Simulation summary

compound  theory  remark  result
cubic TiC(100) with a tetragonal HfH2(112) overlayer  r2SCAN+rVV10  -  interfacial work of separation 2.47 J m-2; shortest distance across the interface 2.20 Å; contact potential -1.27 eV
P63/mmc BN(0001) on R-3m RbLuS2(0001)  r2SCAN+rVV10  -  interfacial work of separation 0.185 J m-2; shortest distance across the interface 3.37 Å; interface dipole Δ 0.201 eV
orthorhombic PbO(100) with a cubic Au(110) overlayer, lattice match 2  r2SCAN+rVV10  this method failed a lab check: work of separation  interfacial work of separation 0.791 J m-2
Pnnm FeSe2(101) on Pm-3m BaSnO3(100)  r2SCAN+rVV10  -  interfacial work of separation 0.768 J m-2; shortest distance across the interface 2.74 Å; interface dipole Δ -0.603 eV
cubic Ag3PO4(110) with a cubic FeSi(110) overlayer  r2SCAN+rVV10  -  interfacial work of separation 2.17 J m-2; shortest distance across the interface 1.74 Å; interface dipole Δ 0.451 eV
cubic Si(100) with an orthorhombic Tl2BeF4(001) overlayer  r2SCAN+rVV10  -  interfacial work of separation 0.823 J m-2; shortest distance across the interface 1.71 Å; interface dipole Δ -1.32 eV
Cd(0001) coating on rutile-type TiO2(110)  r2SCAN+rVV10  -  interfacial spacing d 2.28 Å
tetragonal Cu2CdSiTe4(001) with a rhombohedral LaCuO2(01-12) overlayer  r2SCAN+rVV10  -  interfacial work of separation 0.689 J m-2; shortest distance across the interface 1.96 Å; interface dipole Δ -0.929 eV